crystal & theory & shortest distance across [Å] & interface dipole [eV] \\
\hline
face-centered cubic Ag (111) deposited on rhombohedral Bi$_2$Te$_2$Se (0001) & r2SCAN+rVV10 & 2.79 & 0.250 \\